DFT results

Sr-site-substituted SrTiO3 in the perovskite structure (4 Ca per 8 f.u.), one quasi-random cell, (111) film clamped to the lattice of SrRuO3, space group P1
functional: DFT-PBEsol
remark: not checked against measurements
½(σ11 + σ22) in the film plane (positive when tensile): 3.2 GPa
biaxial strain ε (ε > 0 for tension): 0.96 %